Computed values

crystal & system & functional & remark & core-level Ge 3d5/2 binding energy (from the vacuum level of the adsorbate-free surface, calibrated to one measured line) [eV] & core-level Ge 3d5/2 binding-energy shift (relative to the substrate's own line) [eV] \\
\hline
Si0.5Ge0.5(100), with OH on each dimer's Si and H on its Ge, on alternate sides of the row & surface Ge atom (bonded to H and 2 Ge, and to C of the adsorbate; 1.4 Å below the adsorbate-free surface's top heavy atom) beside reacted CO (inserted into a surface Ge-Si bond), coverage 0.82 per nm² & PBEsol ΔSCF on r²SCAN+rVV10 geometries & one random arrangement of the alloy; a 3p hole stands in for the 3d one; other products may be lower & 33.64 & 0.27 \\
clean Ge(100)-p(2×2) with buckled dimers & surface Ge atom (bonded to 3 Ge, and to C of the adsorbate; 0.5 Å below the adsorbate-free surface's top heavy atom) beside the adsorbed product of the step MgCp2 → Mg(C5H5)* + C5H5*, coverage 0.78 per nm² & PBEsol ΔSCF on r²SCAN+rVV10 geometries & its lab check passed, but had no case like this; a 3p hole stands in for the 3d one; the product may have lower forms & 34.14 & 0.32 \\